Task: estimate the DFT (PBEsol) result for Ru<sub>3</sub>RhCo<sub>3</sub> [No. 160] (remark: without LO-TO splitting).
Answer: top zone-centre optical mode 273 cm^-1

Task: estimate the DFT (PBEsol) result for K2NaZnF6 [Fm-3m] (remark: without LO-TO splitting).
Answer: top zone-centre optical mode 470 cm^-1